{"compound": "Er2CuAl", "space_group": "Fm-3m", "system": "(110) surface", "method": "r2SCAN+rVV10", "work function [eV]": 3.83}